Computed values

We ran PBE0-D3(BJ)//ωB97X-D3(BJ) on the gas-phase silylation reaction ScCl3 + SiH4 → Sc(SiH3)Cl2 + HCl (remark: not checked against measurements; the saddle lies below the separated products) and found that its activation enthalpy ΔH‡ at 298 K for the singlet pathway from isolated reactants is 137.4 kJ/mol.
When the gas-phase reaction PH2(OEt) → PH2(OH) + C2H4 is calculated with ωB97M(2)//PBE0-D3(BJ) (remark: not checked against measurements), the one-step enthalpic barrier at 298 K is 265.3 kJ/mol.
When the gas-phase reaction HfCpCl3 + SiF(OH)(OSiH3)2 → Hf(OSiF(OSiH3)2)CpCl2 + HCl (second reactant: a molecular model of a silanol beside a fluoride; surface modeled: silica) is calculated with PW6B95-D3(BJ)//ωB97X-D3(BJ) (remark: not checked against measurements; the saddle lies below the separated products), the activation enthalpy ΔH‡ at 298 K for the singlet pathway from isolated reactants is -13.6 kJ/mol.
We ran r2SCAN-D4//PBE0-D3(BJ) on the gas-phase reaction SiH3Br → SiH2 + HBr (remark: not checked against measurements; the saddle lies below the separated products) and found that its one-step enthalpic barrier at 298 K is 298.9 kJ/mol.
When the gas-phase reaction TaH(NMe2)4 → Ta(NMe2)3 + HNMe2 is calculated with CCSD(T)//PBE0-D3(BJ) (remark: not checked against measurements; the saddle lies below the separated products), the one-step enthalpic barrier at 298 K is 204.9 kJ/mol.
We ran r2SCAN-D4//PBE0-D3(BJ) on the gas-phase reaction RuCp2 + H2O → RuCp(OH) + CpH (remark: not checked against measurements; the saddle lies below the separated products; the barrier from the reactants' complex may be much higher) and found that its ΔH‡ (298 K), one step, relative to separated reactants is 178.3 kJ/mol.
We ran CCSD(T)//PBE0-D3(BJ) on the gas-phase reaction Al(OiPr)3 + H2S → Al(OiPr)2(SH) + iPrOH (remark: not checked against measurements; the saddle lies below the separated products; the reactants first form a complex; the barrier from the reactants' complex may be much higher) and found that its ΔH‡ (298 K), one step, relative to separated reactants is -19.2 kJ/mol.
We ran r2SCAN-D4//ωB97X-D3(BJ) on the gas-phase reaction CoCp(CO)2 + Si(OH)(NH2)3 → Co(OSi(NH2)3)(CO)2 + CpH (second reactant: a molecular model of a silanol on nitride; surface modeled: silicon nitride) (remark: not checked against measurements; another of the model's groups binds in the highest saddle, which may lie too low; part of the path wasn't followed, so the barrier may be higher) and found that its activation enthalpy ΔH‡ at 298 K for the singlet pathway from isolated reactants is 113.9 kJ/mol.
We ran ωB97M-V//PBE0-D3(BJ) on the gas-phase reaction Sn(NiPr2)4 → Sn(NHiPr)(NiPr2)3 + propene (remark: not checked against measurements) and found that its one-step enthalpic barrier at 298 K is 260.1 kJ/mol, its one-step free-energy barrier, ΔG‡, at T = 298 K and p = 1 bar is 261 kJ/mol, its one-step free-energy barrier, ΔG‡, at T = 500 K and p = 1 bar is 261 kJ/mol and its one-step free-energy barrier, ΔG‡, at T = 700 K and p = 1 bar is 262 kJ/mol.
When the gas-phase reaction ZnMe(O2CH) → ZnHMe + CO2 is calculated with ωB97M(2)//PBE0-D3(BJ) (remark: not checked against measurements), the one-step enthalpic barrier at 298 K is 145.4 kJ/mol.
We ran ωB97M-V//PBE0-D3(BJ) on the gas-phase reaction GeCl3(OMe) → GeHCl3 + HCHO (remark: not checked against measurements) and found that its one-step enthalpic barrier at 298 K is 293.5 kJ/mol, its one-step free-energy barrier, ΔG‡, at T = 298 K and p = 1 bar is 297 kJ/mol, its one-step free-energy barrier, ΔG‡, at T = 500 K and p = 1 bar is 299 kJ/mol and its one-step free-energy barrier, ΔG‡, at T = 700 K and p = 1 bar is 301 kJ/mol.
We ran r2SCAN-D4//PBE0-D3(BJ) on the gas-phase reaction Ir(Me-amd)(cod) + NH3 → Ir(NH2)(cod) + HMe-amd (Me-amd: N,N'-dimethylacetamidinato, cod: 1,5-cyclooctadiene) (remark: not checked against measurements; the saddle lies below the separated products; the reactants first form a complex; the barrier from the reactants' complex may be much higher) and found that its ΔH‡ (298 K), one step, relative to separated reactants is -21.1 kJ/mol.
When the gas-phase reaction HfI4 + HOSiH2OSiH2OH → Hf(OSiH2OSiH2OH)I3 + HI (second reactant: a molecular model of a pair of neighbouring silanols; surface modeled: silica) is calculated with ωB97M-V//ωB97X-D3(BJ) (remark: not checked against measurements; a proton relay through the neighboring OH wasn't searched, and can be far lower; another of the model's groups binds in the highest saddle, which may lie too low), the activation enthalpy ΔH‡ at 298 K for the singlet pathway from isolated reactants is -63.3 kJ/mol.
When the gas-phase reaction CoHF → Co + HF is calculated with r2SCAN-D4//PBE0-D3(BJ) (remark: not checked against measurements), the one-step enthalpic barrier at 298 K is 192.9 kJ/mol.
When the gas-phase reaction RuCp(allyl)(CO) + NH3 → Ru(allyl)(NH2)(CO) + CpH is calculated with CCSD(T)//PBE0-D3(BJ) (remark: not checked against measurements; the saddle lies below the separated products; the barrier from the reactants' complex may be much higher), the ΔH‡ (298 K), one step, relative to separated reactants is 188.2 kJ/mol.
We ran ωB97M-V//PBE0-D3(BJ) on the gas-phase reaction SiH3(NEtMe) → SiH2 + HNEtMe (remark: not checked against measurements) and found that its one-step enthalpic barrier at 298 K is 274.0 kJ/mol, its one-step free-energy barrier, ΔG‡, at T = 298 K and p = 1 bar is 276 kJ/mol, its one-step free-energy barrier, ΔG‡, at T = 500 K and p = 1 bar is 276 kJ/mol and its one-step free-energy barrier, ΔG‡, at T = 700 K and p = 1 bar is 277 kJ/mol.